DFT results

2H-silicon carbide [P63mc, no. 186], initialized in the wurtzite phase / r2SCAN / energy relative to the P3m1 structure: 3.37 meV/atom